{"formula": "L12 TiCo3", "sg": "Pm-3m", "xc": "r2SCAN", "remark": "doubtful", "net spin moment [μ_B/atom]": 0.70}
{"formula": "Hg2NbF6", "sg": "P-31m", "case": "(10-10) surface, 8.7 Å film", "xc": "HSE06", "remark": "doubtful: it includes the strain energy of another functional's geometry", "surface formation energy [J m⁻²]": 0.12}
{"formula": "AuAg12Sn6", "sg": "R-3", "xc": "r2SCAN", "length of lattice vector a [Å]": 11.93, "c-axis length [Å]": 9.356}
{"formula": "Al5P2Sb3(100)", "sg": "Imm2", "case": "6.2 Å thick film", "xc": "HSE06", "ionization potential (IP) [eV]": 5.46}
{"formula": "Ca2SnSe4(010)", "sg": "Pbam", "case": "17.5 Å thick film", "xc": "HSEsol", "theoretical energy band gap [eV]": 1.14}
{"formula": "post-perovskite MgGeO3", "sg": "Cmcm", "expt.": "MgGeO3 (phase not stated): formation enthalpy = -2.5046 eV/atom (298 K)", "xc": "PBEsol", "E_form [eV/atom]": -2.15}
{"formula": "Ge3Si6C", "sg": "Imm2", "xc": "LDA", "remark": "doubtful: the average over energy may be far from the value at the Fermi level itself, and can even change the other way", "DOS within ~0.4 eV of EF [states/eV per atom]": 0.078}
{"formula": "SrMgGaGe2(100)", "sg": "I-4m2", "case": "4.3 Å thick film", "xc": "HSE12s", "work function φ [eV]": 3.47}
{"formula": "ZrTi2SnSe8", "case": "sheet", "xc": "r2SCAN", "ionization potential (IP) [eV]": 5.86}
{"formula": "Ti6N2O(10-10)", "sg": "P-31m", "case": "13.4 Å thick film", "xc": "HSE06", "theoretical energy band gap [eV]": 0.00}
{"formula": "Nb2CN", "sg": "P3m1", "case": "neutral V_C (site 2 of 2), 32-atom host supercell", "xc": "PBEsol+DMFT", "maximum long-time d-shell magnetic moment in the paramagnetic phase [Bohr magnetons]": 0.104, "largest instantaneous d-electron local moment [Bohr magnetons]": 1.666}
{"formula": "Pd8AuSn6", "sg": "R-3", "case": "neutral Pd_i, 30-atom host supercell", "xc": "OFR2", "DOS within ~0.4 eV of EF [states/eV per atom]": 0.389}